We ran ωB97M-V/SMD//B3LYP-D4 on the aqueous cleavage of the Sn-O bond of Sn(OH)3-OGa(OH)2(H2O) (a cluster model of an oxide of In, Ga, Zn or Sn, such as IGZO or ITO) by acid hydrolysis with H3O⁺ (3 further explicit waters, etchant at 1 mol/L, hydrolysis) (remark: this method missed its lab check; includes the metal's uptake of water; the metal may hold too few waters; forms with a further bridge, which can be much lower, were left out) and found that its ΔG of the reactant complex vs. separated reactants (25 °C) is -66.0 kJ/mol, its Gibbs energy of the transition state relative to the separated reactants (Sn-O breaks and H transfer, 25 °C) is -22.4 kJ/mol and its ΔGPC relative to isolated reactants (T = 25 °C) is -56.8 kJ/mol. When the aqueous cleavage of the In-N bond of In(OH)2(H2O)-NH2 (a cluster model of InN) by HF (3 further explicit waters, etchant at 1 mol/L, a path on which the metal first binds the new group) is calculated with LC-ωPBE-D3(BJ)/SMD//B3LYP-D4 (remark: this method missed its lab check; includes the metal's uptake of water; the metal may hold too few waters), the ΔG of the reactant complex vs. separated reactants (25 °C) is -26.0 kJ/mol, the Gibbs free energy of the first transition state (In-F bond formation) relative to the separated reactants at 25 °C is -4.2 kJ/mol, the Gibbs energy with respect to the infinitely separated reactants of the intermediate with the bond intact and a new group other than water coordinated to the metal at 25 °C is -34.3 kJ/mol, the ΔG‡(TS2) with respect to the separated reactants for In–N bond scission at 25 °C is 16.5 kJ/mol and the ΔGPC relative to isolated reactants (T = 25 °C) is -7.1 kJ/mol. When OH⁻-mediated cleavage of the Si–O bond of SiF₂-O in cyclic SiF₂O(SiH₂O), a molecular model of strained SiO₂, in water (3 further explicit waters, etchant at 1 mol/L, associative path) is calculated with ωB97M-V/C-PCM//B3LYP-D4 (remark: this method missed its lab check), the ΔG of the reactant complex vs. separated reactants (25 °C) is 41.0 kJ/mol, the ΔG(INT) vs. separated reactants (adduct, 25 °C) is -125.1 kJ/mol, the ΔG‡(TS2) with respect to the separated reactants for Si–O bond scission at 25 °C is -120.7 kJ/mol and the ΔGPC relative to isolated reactants (T = 25 °C) is -182.6 kJ/mol. We ran PBE0-D3(BJ)/SMD//B3LYP-D4 on the wet-etch step in which aqueous NH₂O⁻ breaks the Si-Ge bond of the SiGe cluster model Si(GeH₃)(OH)₂-GeH₃ (3 further explicit waters, etchant at 1 mol/L, associative path) (remark: this method missed its lab check) and found that its ΔG of the reactant complex vs. separated reactants (25 °C) is -29.8 kJ/mol, its G_rel of the Si–O bond-forming, H-transfer transition state TS1 (25 °C, zero at separated reactants) is 14.9 kJ/mol, its Gibbs free energy of the first intermediate (adduct) relative to the separated reactants at 25 °C is -9.9 kJ/mol, its ΔG‡(TS2) with respect to the separated reactants for Si–Ge bond scission at 25 °C is -1.9 kJ/mol, its second-intermediate free energy referenced to the free reactants (bond broken, entering group bonded to the centre, 25 °C) is -32.1 kJ/mol and its Gibbs free energy of TS3 (H transfer) relative to the separated reactants at 25 °C is -23.8 kJ/mol. When Si–N bond cleavage in Si(CH₃)(OH)₂-NHSiH₃ (a cluster model of SiCN) by H₃PO₄ in aqueous solution (3 further explicit waters, etchant at 1 mol/L, associative path) is calculated with r2SCAN-D4/SMD//B3LYP-D4 (remark: this method missed its lab check), the ΔG of the reactant complex vs. separated reactants (25 °C) is 9.8 kJ/mol, the Gibbs free energy of the first transition state (Si-O bond formation) relative to the separated reactants at 25 °C is 38.6 kJ/mol, the ΔG(INT) vs. separated reactants (adduct, 25 °C) is 3.8 kJ/mol, the ΔG‡(TS2) with respect to the separated reactants for Si–N bond scission at 25 °C is 5.5 kJ/mol and the ΔGPC relative to isolated reactants (T = 25 °C) is -44.9 kJ/mol. When wet-chemical Si-H bond oxidation by aqueous H₂O₂ in a Si(GeH₃)₂(SiH₃)-H cluster representing SiGe (3 further explicit waters, etchant at 1 mol/L, multistep oxidation) is calculated with r2SCAN-D4/SMD//B3LYP-D4 (remark: this method missed its lab check), the ΔG of the reactant complex vs. separated reactants (25 °C) is 30.8 kJ/mol, the ΔG(INT) vs. separated reactants (adduct, 25 °C) is 88.9 kJ/mol, the relative Gibbs energy of TS2 at 25 °C (forming H–O, breaking Si–H and O–O, separated reactants = 0) is 99.8 kJ/mol and the ΔGPC relative to isolated reactants (T = 25 °C) is -383.6 kJ/mol. We ran ωB97M-V/C-PCM//B3LYP-D4 on the aqueous WO₂(OH)-OWO₂OH + F⁻ reaction (W–O cleavage, WO₃ cluster model) (3 further explicit waters, etchant at 1 mol/L, a path on which the metal first binds the new group) (remark: this method missed its lab check; includes the metal's uptake of water; the metal may hold too few waters; forms with a further bridge, which can be much lower, were left out) and found that its ΔG of the reactant complex vs. separated reactants (25 °C) is -54.5 kJ/mol, its G_rel of the W–F bond-forming, H-transfer transition state TS1 (25 °C, zero at separated reactants) is -31.7 kJ/mol, its Gibbs energy change at 25 °C from the separated reactants to the first intermediate (bond uncleaved, metal bearing a new group other than water) is -110.5 kJ/mol, its ΔG of TS2 vs. separated reactants (H transfer, 25 °C) is -68.6 kJ/mol, its relative free energy of the bond-intact second intermediate bearing a new non-aqua ligand on the metal (25 °C, sum of isolated reactants set to zero) is -80.9 kJ/mol and its Gibbs energy ΔG of the W–O bond-breaking transition state TS3 at 25 °C referenced to infinitely separated reactants is -61.6 kJ/mol. When the splitting of the SiHF-Si bond by HF₂⁻ at a (100)-type edge atom of a water-solvated ten-atom silicon cage with dangling bonds saturated by hydrogen (3 further explicit waters, etchant at 1 mol/L, associative path) is calculated with LC-ωPBE-D3(BJ)/SMD//B3LYP-D4 (remark: this method missed its lab check), the ΔG of the reactant complex vs. separated reactants (25 °C) is 24.9 kJ/mol, the ΔG(INT) vs. separated reactants (adduct, 25 °C) is 17.1 kJ/mol, the Gibbs energy of the second transition state relative to the separated reactants (Si-F forms, Si-Si breaks and 2 H transfers, 25 °C) is 90.6 kJ/mol and the ΔGPC relative to isolated reactants (T = 25 °C) is -69.7 kJ/mol. When F⁻-induced cleavage of the Ge–O bond in a Ge(OH)₃-OSiH₃ cluster representing the oxide of SiGe in water (3 further explicit waters, etchant at 1 mol/L, associative path) is calculated with DLPNO-CCSD(T)/CBS//B3LYP-D4 plus ωB97M-V/SMD solvation (remark: this method missed its lab check), the ΔG of the reactant complex vs. separated reactants (25 °C) is 16.8 kJ/mol, the Gibbs free energy of the first transition state (Ge-F bond formation) relative to the separated reactants at 25 °C is 25.5 kJ/mol, the ΔG(INT) vs. separated reactants (adduct, 25 °C) is 16.0 kJ/mol, the ΔG‡(TS2) with respect to the separated reactants for Ge–O bond scission at 25 °C is 59.9 kJ/mol and the ΔGPC relative to isolated reactants (T = 25 °C) is 30.7 kJ/mol. We ran r2SCAN-D4/SMD//B3LYP-D4 on the aqueous cleavage of the Al-O bond of Al(OH)2(H2O)-OSi(OH)3 (a cluster model of a silicate of Al) by F⁻ (3 further explicit waters, etchant at 1 mol/L, a path on which the metal first binds the new group) (remark: this method missed its lab check; includes the metal's uptake of water; the metal may hold too few waters; forms with a further bridge, which can be much lower, were left out) and found that its ΔG of the reactant complex vs. separated reactants (25 °C) is -28.9 kJ/mol, its Gibbs free energy of the first transition state (Al-F bond formation) relative to the separated reactants at 25 °C is 4.4 kJ/mol, its Gibbs energy change at 25 °C from the separated reactants to the first intermediate (bond uncleaved, metal bearing a new group other than water) is -61.4 kJ/mol, its Gibbs free energy change from the isolated reactants to the second transition state (involving 2 H transfers) at 25 °C is -7.8 kJ/mol, its relative free energy of the bond-intact second intermediate bearing a new non-aqua ligand on the metal (25 °C, sum of isolated reactants set to zero) is -21.5 kJ/mol and its ΔGPC relative to isolated reactants (T = 25 °C) is -41.8 kJ/mol. When Si-O scission by HF₂⁻(aq) in Si(CH₃)₃-OSi(OH)₃ (silylated oxide/low-k cluster model) (3 further explicit waters, etchant at 1 mol/L, associative path) is calculated with r2SCAN-D4/SMD//B3LYP-D4 (remark: this method missed its lab check), the ΔG of the reactant complex vs. separated reactants (25 °C) is 2.6 kJ/mol, the ΔG(INT) vs. separated reactants (adduct, 25 °C) is 79.5 kJ/mol and the ΔGPC relative to isolated reactants (T = 25 °C) is 6.5 kJ/mol. We ran ωB97M-V/SMD//B3LYP-D4 on the aqueous cleavage of the B-N bond of B(NH2)(OH)-NHB(NH2)2 (a cluster model of boron nitride) by HF with H3O⁺ (3 further explicit waters, etchant at 1 mol/L, its parts already together, associative path) (remark: this method missed its lab check) and found that its ΔG of the reactant complex vs. separated reactants (25 °C) is -19.8 kJ/mol, its Gibbs free energy of the first transition state (B-F bond formation) relative to the separated reactants at 25 °C is -17.4 kJ/mol, its Gibbs free energy of the first intermediate (adduct) relative to the separated reactants at 25 °C is -74.2 kJ/mol, its Gibbs free energy change from the isolated reactants to the second transition state (involving 3 H transfers) at 25 °C is -25.2 kJ/mol, its G_rel of intermediate 2 (adduct, 25 °C, reference: reactants at infinite separation) is -86.6 kJ/mol and its ΔGPC relative to isolated reactants (T = 25 °C) is -103.9 kJ/mol. We ran ωB97M-V/C-PCM//B3LYP-D4 on Si(OH)₃–OSiH₃ + H2O (aqueous Si–O cleavage assisted by H₂SO₄, SiO₂ cluster model) (3 further explicit waters, etchant at 1 mol/L, its parts already together, associative path) (remark: this method missed its lab check) and found that its ΔG of the reactant complex vs. separated reactants (25 °C) is 11.7 kJ/mol, its G_rel of the Si–O bond-forming, H-transfer transition state TS1 (25 °C, zero at separated reactants) is 65.3 kJ/mol, its Gibbs free energy of the first intermediate (adduct) relative to the separated reactants at 25 °C is 59.1 kJ/mol, its G_rel of intermediate 2 (adduct, 25 °C, reference: reactants at infinite separation) is 69.6 kJ/mol and its ΔGPC relative to isolated reactants (T = 25 °C) is 34.1 kJ/mol. When the Si–H bond-breaking reaction of the model silicon cluster SiH₂(SiH₃)-H with OH⁻ in water (3 further explicit waters, etchant at 1 mol/L, associative path) is calculated with LC-ωPBE-D3(BJ)/SMD//B3LYP-D4 (remark: this method missed its lab check), the ΔG of the reactant complex vs. separated reactants (25 °C) is 29.4 kJ/mol, the Gibbs free energy of the first transition state (Si-O bond formation) relative to the separated reactants at 25 °C is 55.9 kJ/mol, the Gibbs free energy of the first intermediate (adduct) relative to the separated reactants at 25 °C is 45.2 kJ/mol, the ΔG‡(TS2) with respect to the separated reactants for Si–H bond scission at 25 °C is 72.2 kJ/mol, the second-intermediate free energy referenced to the free reactants (bond broken, entering group bonded to the centre, 25 °C) is 58.4 kJ/mol and the ΔGPC relative to isolated reactants (T = 25 °C) is -54.3 kJ/mol. When the wet-etch step in which aqueous HF₂⁻ breaks the Si-Ge bond of the SiGe cluster model SiH(GeH₃)F-GeH₃ (3 further explicit waters, etchant at 1 mol/L, associative path) is calculated with ωB97M-V/C-PCM//B3LYP-D4 (remark: this method missed its lab check), the ΔG of the reactant complex vs. separated reactants (25 °C) is 23.0 kJ/mol, the Gibbs free energy of the first intermediate (adduct) relative to the separated reactants at 25 °C is 12.2 kJ/mol, the second-intermediate free energy referenced to the free reactants (bond broken, entering group bonded to the centre, 25 °C) is 39.7 kJ/mol, the Gibbs energy at 25 °C of the third activated complex (formation of the Si–F bond and transfer of hydrogen) taking the separated reactants as zero is 41.9 kJ/mol, the G(Int3) − G(separated reactants) at 25 °C (Int3: bond cleaved, new group on the centre) is 35.1 kJ/mol and the G(TS4) − G(separated reactants) at 25 °C (TS4 involving 2 H transfers) is 38.0 kJ/mol. We ran r2SCAN-D4/SMD//B3LYP-D4 on the Si–O bond-breaking reaction in the etching of SiO₂ by aqueous HF₂⁻ with NH₄⁺, modeled by the Si(OSiH₃)₂F-OSiH₃ cluster (3 further explicit waters, etchant at 1 mol/L, its parts already together, associative path) (remark: this method missed its lab check) and found that its ΔG of the reactant complex vs. separated reactants (25 °C) is 36.9 kJ/mol, its Gibbs free energy of the first transition state (Si-F bond formation) relative to the separated reactants at 25 °C is 40.0 kJ/mol, its ΔG(INT) vs. separated reactants (adduct, 25 °C) is 6.3 kJ/mol, its ΔG(separated reactants → TS2) for Si–O bond cleavage with transfer of hydrogen at 25 °C is 51.9 kJ/mol and its ΔGPC relative to isolated reactants (T = 25 °C) is 6.1 kJ/mol.